Task: estimate the scalar-relativistic PBE0 result for an isolated pair of neutral Mg and Co atoms (lowest electronic state found, relative to the separate atoms) (remark: not checked against measurements).
Answer: V(r = 0.15 Å) 10952.3 eV, V(r = 0.2 Å) 6246.5 eV, V(r = 0.25 Å) 3964.9 eV, V(r = 0.3 Å) 2641.6 eV, V(r = 0.35 Å) 1774.4 eV and V(r = 0.4 Å) 1227.1 eV

Task: estimate the r2SCAN on HSE06 geometries result for the (V_Zn–Al_Zn) defect complex in wurtzite ZnO (space group P63mc, no. 186) (charge 0, spin 1/2, about C1 symmetry, nucleus: O with 4 Zn at 1.97 to 1.99 Å, 3.0 Å from the atom with the most spin).
Answer: C_Q(¹⁷O) -0.57 MHz and Voronoi spin population of the atom 0.037 electrons

Q: What does PBEsol on HSE06 geometries give for the (H_i–P_Si) defect complex in zinc-blende Si0.5Ge0.5 (space group F-43m, no. 216) (an ordered alloy, charge +1, spin 1/2, about C3v symmetry, nucleus: P with 1 H at 1.50 Å and 3 Ge at 2.37 to 2.38 Å, part of the defect, 3.35 Å from the atom with the most spin) (remark: this charge is never the stable one; the isotropic part lacks core polarization; in a test radical the isotropic part was over 25% off the all-electron value)?
A: The A_iso(³¹P) is 342 MHz and the axial hyperfine parameter b of phosphorus-31 (with A∥ = a + 2b) is 55.2 MHz.

Task: estimate the RPBE//rev-vdW-DF2 result for CH3C(C)C(CH2)(CH3)O adsorbed on the Ru (0001) facet (remark: the same calculation in rev-vdW-DF2 missed its lab check).
Answer: formation energy relative to CH4(g), H2O(g) and H2(g) 7.04 eV

Task: estimate the r2SCAN result for a single O atom inserted into amorphous Ta2N (without zero-point correction, top of the lowest-barrier long-range migration path in one cell, tantalum neighbors at 1.92, 1.97 and 2.03 Å) (remark: not checked against measurements; for H in metallic glasses such barriers are mostly above the measured ones; a learned potential made the glass).
Answer: permeation activation energy (per atom, referenced to gas-phase triplet O2) -1.98 eV

Q: What does rev-vdW-DF2 give for SiClF2 adsorbed on the Co/Si-terminated CoSi(100) surface?
A: The net Bader charge of the adsorbate is -0.24 e, the work function change upon adsorption at one adsorbate per 1.17 nm² is 0.68 eV and the largest harmonic frequency of the adsorbed species is 840 1/cm.

Task: estimate the HSE06 ΔSCF on r2SCAN+rVV10 geometries result for a surface Al atom (bonded to 5 O, and to N of the adsorbate; 1.9 Å below the adsorbate-free surface's top heavy atom) beside intact adsorbed imidazole on amorphous Al2O3 with 7.2 OH per nm² (coverage 0.90 per nm²) (remark: one small patch, and a learned potential made the glass; the surface is metastable, as it has a lower form; its calibration, in a metal, may not carry over).
Answer: Al 2p3/2 BE (vs. E_vac of the adsorbate-free surface, one-point calibration to experiment) 79.63 eV

Task: estimate the DD-PBE0 on HSE06 geometries result for Ge on Si's site next to interstitial N in diamond cubic Si (space group Fd-3m) (charge 0, spin 1/2, about Cs symmetry, nucleus: Si with 4 Si at 2.36 to 2.45 Å, 5.67 Å from the atom with the most spin) (remark: the isotropic part lacks core polarization).
Answer: isotropic part of the ²⁹Si hyperfine tensor -83.4 MHz and axial spin-dipolar term b of the ²⁹Si A-tensor (A∥ = a_iso + 2b) -6.09 MHz